{"formula": "Co5Ir2", "sg": "C2/m", "case": "(31-1) surface", "xc": "RPBE", "chlorine adsorption energy calculated with the RPBE functional [eV]": -0.895}